First-principles data

Within LDA on r²SCAN+rVV10 geometries, a free-standing (101) film of 8 cation layers cut from polar orthorhombic (Pca21) Hf0.5Zr0.5O2 (polar axis c, Hf and Zr in alternate planes, with 1 × (Cl⁻ added on the positive face and H⁺ added on the negative face) per 37 Å² cell) (remark: not checked against measurements) is found to have a surface energy (mean of both faces, relative to the crystal and free HCl at 0 K) of 1.27 J/m², an energy relative to the bulk monoclinic (P21/c) phase and free HCl at 0 K of 409.1 meV per cation, an energy of the crystal that it was cut from relative to the bulk monoclinic (P21/c) phase of 43.3 meV per cation and an energy change from the bare film (per pair of charges put on the faces, taking up HCl, negative if favorable) of -3.592 eV.